Simulation summary

Within PET-MAD-S 1.6+D3(BJ) (machine-learned potential), Sn6GeSi5 [P3m1, No. 156] (+0.75% biaxial strain parallel to (11-20)) is found to have an E(ε) − E(0) of 1.027 meV/atom and an average in-plane stress (tensile positive) of 0.806 GPa. ZrTlAl2 [P4/mmm, No. 123] was studied in GGA-PBEsol, where its cell volume per atom equals 19.0 Å^3/atom. Within GGA-PBEsol, TiMnCo6 [P4/mmm, No. 123] (+1.5% biaxial strain parallel to (001)) (remark: doubtful) is found to have a mean density of states in a window of roughly ±0.2 eV centred on EF of 1.135 states/eV per atom, a spin polarisation in the vicinity of the Fermi level of -38.78 %, a highest spin magnetic moment among all atomic sites of 2.121 Bohr magnetons, an E(ε) − E(0) of 3.365 meV/atom and an average in-plane stress (tensile positive) of 3.017 GPa. Within r²SCAN, Mn4CoPtNi4 [P4/m, No. 83] (+3% biaxial strain in (001), no Poisson relaxation) (remark: not the ground state) is found to have a mean density of states in a window of roughly ±0.2 eV centred on EF of 0.450 states/eV per atom, a spin polarisation in the vicinity of the Fermi level of -29.51 % and a highest spin magnetic moment among all atomic sites of 3.743 Bohr magnetons. CaLaRu4Ge4 [P4/mmm] was studied in GGA-PBEsol, where its a-axis lattice constant equals 4.259 Å, its lattice constant c equals 9.961 Å, its calculated density equals 8.032 g cm⁻³ and its nearest-neighbor distance averaged over all atoms equals 2.593 Å. Ta4ReWMnCr [Pmm2, No. 25] was studied in GGA-PBEsol, where its E_f equals -0.18 eV per atom. PdCu8 [I4/mmm, No. 139] (-1.2% uniaxial deformation along [001]) was studied in GFN1-xTB (tight binding), where its E(ε) − E(0) equals 0.187 meV/atom and its uniaxial normal stress (compression negative) equals -0.359 GPa. Within MACE-MPA-0 (machine-learned potential), CoCuSb3 [P63mc, No. 186] is found to have a lowest zone-centre optic mode frequency (negative when imaginary) of 38.76 1/cm. PdFe [Pm-3m, No. 221] was studied in optB86b-vdW (remark: not the ground state), where its cell volume per atom equals 13.8 Å^3/atom. Within OFR2, HfCr2In [P4/mmm, No. 123] (remark: not the ground state) is found to have a cell volume per atom of 16.7 Å^3/atom. CdZnS2 [P3m1] (+2% biaxial strain in the (0001) plane, other dimensions held) was studied in PET-OMAD-S+D3(BJ) (machine-learned potential), where its E(ε) − E(0) equals 7.868 meV/atom and its average in-plane stress (tensile positive) equals 2.833 GPa. Within MACE-MPA-0 (machine-learned potential), In2Ga2GeO8 [C2/m] is found to have a K0 of 133 GPa.